Simulation summary

With r2SCAN, we obtain for stannite Ag$_{2}$CdSe$_{4}$Sn (+4.5% biaxial strain in (110), no Poisson relaxation) an average nearest-neighbor distance ⟨d$_{NN}$⟩ of 2.657 Å, a min. Cd–1NN distance of 2.727 Å and a first-shell Cd bond distance (max.) of 2.784 Å.
Calculations on rhombohedral BaLaTe$_{2}$ (#166) with r2SCAN yield a basal-plane ρλ of 23.13 10⁻¹⁶ Ω m² and a ρ$_{0}$ × λ (∥ c) of 25.02 10⁻¹⁶ Ω m².